Cd5S2SeTe2 (Cm), Br substituting for Te (site 2 of 2), 1 in 6 | DFT-r2SCAN | substitution energy 0.11 eV
GaAlO₃ (P-1), lead dopant on an aluminum site, site fraction 1/6 | PBE+D3(BJ) (remark: doubtful: it includes the strain energy of another functional's geometry) | substitution energy 6.64 eV
Hf3Zr4N7 (P-1), O substituting for N (next to 6 Zr), 1 in 14 | SevenNet-l3i5 (machine-learned potential) | substitution energy -1.41 eV
InGa₂AlO₆ (R3), tin dopant on a gallium site (site 2 of 2), site fraction 1/8 | RPBE+D3 (remark: doubtful: it includes the strain energy of another functional's geometry) | substitution energy 2.02 eV
Mg₂SnGeO₆ (R3), indium dopant on a germanium site, site fraction 1/4 | DFT-PBEsol | substitution energy 2.98 eV
GaP, selenium dopant on a phosphorus site, site fraction 1/16 | PET-OMat-S (machine-learned potential) | substitution energy 0.02 eV
FeIn₂S₄ (I4₁/amd), chlorine dopant on a sulfur site, site fraction 1/16 | DFT (LDA) (remark: doubtful: it includes the strain energy of another functional's geometry) | substitution energy -0.61 eV
geversite (PtSb₂), silicon dopant on an antimony site, site fraction 1/32 | DFT-r2SCAN | substitution energy 0.57 eV